Computed values

DFT-r2SCAN gives the (100) surface of PdCu8 in I4/mmm (7.6 Å film) a density of states within about 0.2 eV of the Fermi level of 0.344 states/eV per atom.